Simulation summary

LAK on r2SCAN geometries gives an In atom (bonded to 6 O at 2.12 to 2.32 Å) in melt-quenched amorphous InGaZnO4 (quench rate 270 K/ps) (defect-free, quenched sample 2) (remark: such values missed their lab check, which had only other elements; a learned potential made the glass) a quadrupole coupling constant C_Q of ¹¹⁵In of -142 MHz.